Computed values

Within r²SCAN+rVV10, the etch step (*O)Si(OH)3 + H2O(g) → *OH + Si(OH)4(g) (H2O breaking the last Si-O back bond; once the site has reacted with 1 H2O) on amorphous SiO2 with 4.1 OH per nm² (at a site where one Si atom starts bonded to O at 1.61, O at 1.62, O at 1.63, O at 1.64 Å, 1.45 nm² cell) (remark: not checked against measurements; one patch of a glass that a learned potential made; one site of one small amorphous model; the surface is metastable, as it has a lower form) is found to have an adsorption energy of the reactant in the initial state, negative when bound of -0.79 eV, an overall reaction energy, separated reactants to separated products of 0.89 eV, a minimum ΔE$_{rxn}$ over the sites sampled (separated reactants → separated products) of 0.75 eV, a reaction energy from the separated reactants to the adsorbed products, before desorption of -0.43 eV and an energy change on desorption of the gaseous product of 1.32 eV.